When H2 adsorbed on methylated amorphous SiO2 (a model of SiOCH), with 2.8 Si-CH3 and 1.4 OH per nm², carrying the product of O-H* + Mo(PhEt)2 → O-Mo(PhEt)(PhEt·H)* (1.45 nm² periodic slab, gas held at 10 Pa) is calculated with transition-state theory on HSE06-D3(BJ)//r2SCAN+rVV10 (remark: not checked against measurements; one patch of a glass that a learned potential made; the precursor's own reaction is doubtful; the slab may have a lower form), the log10 of the equilibrium fractional coverage by the intact molecule, ignoring reactions (250 °C) is -7.7. When tris(dimethylamino)silane adsorbed on a full inhibitor layer of butanethiol (bound by BuSH → C4H9S* + ½ H2; 5.7 per nm²), less one molecule per cell, on clean (0001) facet of Ru (1.57 nm² periodic slab, gas held at 10 Pa) is calculated with transition-state theory on optB88-vdW//r2SCAN+rVV10 (remark: not checked against measurements; with estimated vibrations), the log10 of the equilibrium fractional coverage by the intact molecule, ignoring reactions (250 °C) is -7.3. When H2 adsorbed on amorphous HfO2 slab with a surface OH density of 6.7 nm⁻² after a single ligand exchange between Mo(NMe2)4 and O-H* giving O-Mo(NMe2)3* and Me2NH (1.19 nm² periodic slab, gas held at 10 Pa) is calculated with transition-state theory on r2SCAN+rVV10 (remark: not checked against measurements; one patch of a glass that a learned potential made; the precursor's own reaction is doubtful), the log10 of the equilibrium fractional coverage by the intact molecule, ignoring reactions (250 °C) is -8.0. When SiH3(NSi2H6) adsorbed on a full inhibitor layer of aniline (bound by aniline → C6H6N* + ½ H2; 4.5 per nm²), less one molecule per cell, on clean TiN(100) surface (1.78 nm² periodic slab, gas held at 10 Pa) is calculated with transition-state theory on r2SCAN+rVV10 (remark: not checked against measurements; with estimated vibrations), the log10 of the equilibrium fractional coverage by the intact molecule, ignoring reactions (250 °C) is -3.9. We ran transition-state theory on rev-vdW-DF2//r2SCAN+rVV10 on bis(ethylcyclopentadienyl)ruthenium adsorbed on a full inhibitor layer of butanethiol (bound by BuSH → C4H9S* + ½ H2; 5.3 per nm²) on (2×1) oxygen-covered W(110) surface (½ ML in threefold sites) (1.70 nm² periodic slab, gas held at 10 Pa) (remark: not checked against measurements; with estimated vibrations) and found that its log10 of the equilibrium fractional coverage by the intact molecule, ignoring reactions (250 °C) is -10.0. When tetrakis(dimethylamido)hafnium adsorbed on a full inhibitor layer of octylphosphonic acid (bound by OctPO3H2 → PC8H18O3* + ½ H2; 5.4 per nm²), less one molecule per cell, on bare Cu(111) (1.48 nm² cell, gas at 10 Pa) is calculated with transition-state theory on optB88-vdW//r2SCAN+rVV10 (remark: not checked against measurements; the reference layer relaxed to a lower form; with estimated vibrations), the log10 of the equilibrium fractional coverage by the intact molecule, ignoring reactions (250 °C) is -9.3.